Calculated properties

Y3Zr2N4 in P-3m1, No. 164 by r²SCAN -> E_f -1.73 eV per atom
Co21Ga2B6 in Fm-3m, No. 225 by r²SCAN -> E_f -0.11 eV per atom
Y5Tl2Al2 in Cmce by r²SCAN -> E_f -0.44 eV per atom
Sr3Al2Sn2 in Immm, No. 71 by r²SCAN -> E_f -0.62 eV per atom
Ba7Bi3O2 in I4/mmm, No. 139 by r²SCAN -> E_f -1.70 eV per atom
KBaHg6 in Amm2, No. 38 by r²SCAN -> E_f -0.37 eV per atom
Y2TaPd9 in P4/mmm by r²SCAN -> E_f -0.77 eV per atom
HfTi4N4 in I4/m by r²SCAN -> E_f -1.76 eV per atom
Zr2N in P42/mnm by r²SCAN -> E_f -1.38 eV per atom
Mn5Ni8Sn3 in R-3m, No. 166 by r²SCAN -> E_f -0.24 eV per atom
YTaN2 in Pnma, No. 62 by r²SCAN -> E_f -1.63 eV per atom
Cd2Ge2AsP3 in C2, No. 5 by r²SCAN -> E_f -0.16 eV per atom
Mn5Co6Ga in Cmmm, No. 65 by r²SCAN -> E_f -0.15 eV per atom
Cs3Rb(SeO3)2 in P-3m1 by r²SCAN+rVV10 -> E_f -1.65 eV per atom
orthorhombic Co2Si by r²SCAN -> E_f -0.32 eV per atom; vs measured: formation enthalpy -27.6 kcal/mol (298 K, listed as formation energy)
Co2Ru3Ga3 in R3m, No. 160 by r²SCAN -> E_f -0.12 eV per atom
BaY2Si2O7F2 in P-1, No. 2 by r²SCAN -> E_f -3.67 eV per atom
PrRh2Ge2 in I4/mmm, No. 139 by r²SCAN -> E_f -0.95 eV per atom
CuPt-ordered Ga2AsP in R3m by r²SCAN+rVV10 -> E_f -0.47 eV per atom
ScO2 in C2/m, No. 12 by r²SCAN -> E_f -3.14 eV per atom
Ca2Sn3O8 in C2/m, No. 12 by r²SCAN -> E_f -2.34 eV per atom
TiMo3 in Immm by r²SCAN -> E_f -0.13 eV per atom
In3AlN4 in Cm, No. 8 by r²SCAN -> E_f -0.41 eV per atom
In2Al4O9 in P-3c1, No. 165 by r²SCAN -> E_f -2.74 eV per atom
orthorhombic MnCoSi in Pnma, No. 62 by r²SCAN -> E_f -0.46 eV per atom
MgCd2S3 in Cmc21, No. 36 by r²SCAN -> E_f -1.09 eV per atom
ZnAlAsS in Pmn21 by r²SCAN -> E_f -0.80 eV per atom
Ca2Ni6P5 in Pmmn, No. 59 by r²SCAN -> E_f -0.68 eV per atom
TiCuGeAs in P4/nmm by r²SCAN -> E_f -0.46 eV per atom
HfTaSe4 in C2/m, No. 12 by r²SCAN+rVV10 -> E_f -1.20 eV per atom
Ti6InSb in Pm-3 by GGA-PBEsol -> E_f -0.29 eV per atom
TaNbTe4 in P1 by r²SCAN+rVV10 -> E_f -0.48 eV per atom